Compound & Space group & Functional & Calculated smallest direct gap [eV] \\
\hline
PbSi4C7 & P-6 & PBE+D3(BJ) & 0.221 \\